Calculated properties

Compound & Space group & System & Functional & Result \\
\hline
SnGe4Si & C2 & +3.6% shear strain between [100] and [010] & PBEsol & mean distance to the closest neighbouring atom 2.469 Å; shortest center-to-vertex distance in the Sn coordination polyhedron 2.608 Å; longest Sn–X distance (X = first-shell neighbor) 2.722 Å \\
MnAu & Pm-3m & +1% uniaxial strain along [001], other dimensions held & LDA & mean distance to the closest neighbouring atom 2.698 Å; shortest center-to-vertex distance in the Au coordination polyhedron 2.698 Å; longest Au–X distance (X = first-shell neighbor) 2.698 Å \\
CaGa2Al2 & C2/m & on the lattice of SrGa2Al2 & PBEsol & mean distance to the closest neighbouring atom 2.728 Å; mean bond length between the Ca site and its 16 nearest neighbours 3.445 Å \\
RbNi4In6 & P-6m2 & on the lattice of RbAu4In6 & r2SCAN & mean distance to the closest neighbouring atom 2.803 Å; d_avg (Ni site to first-shell neighbours) 2.816 Å \\